HSE06 hybrid DFT run on CuKO (space group #139), +3% biaxial strain parallel to (001), zero out-of-plane strain finished: computed lowest direct bandgap = 2.748 eV, total energy per atom referenced to zero strain = 8.661 meV/atom, avg. in-plane stress (+ = tension) = 2.106 GPa
DFT (PBEsol) run on AlGaIr2 (space group #123) finished: direction-averaged ρλ = 18.96 10⁻¹⁶ Ω m², ρλ figure of merit for basal-plane transport = 18.14 10⁻¹⁶ Ω m², ρ0 × λ (∥ c) = 20.87 10⁻¹⁶ Ω m², νH = 0.375, vL (polycrystal) = 4.777 km/s, aggregate shear-wave velocity VS = 2.136 km/s
DFT (PBEsol) run on ZrTi2Mo (space group P4/mmm) finished: computed bandgap energy = 0.00 eV
rVV10 run on PbCdSSe (space group #187) finished: computed bandgap energy = 0.45 eV